1. VTaCSi (space group R3m): revTPSS (remark: doubtful: it includes the strain energy of another functional's geometry) formation energy per atom -0.5 eV per atom
2. Ge2SSe, sheet, +0.5% biaxial strain in its plane: PBE (remark: doubtful: it relaxed to a cell whose proportions differ from the given one's by over 8%) lowest optical phonon frequency at Γ (imaginary shown as negative) 78.31 cm^-1
3. Cd2WMoO8 (space group P2), uniaxially strained by -1.2% along [001]: PBEsol (remark: doubtful) orientationally averaged effective hole mass (harmonic average) 1.011 mₑ
4. Fe5Ni (space group R-3m), +1.6% biaxial strain parallel to (11-20), zero out-of-plane strain: PBE largest atomic spin magnetic moment 2.840 μB, E_strained − E_unstrained 5.759 meV atom⁻¹, average in-plane stress (tensile positive) 4.257 GPa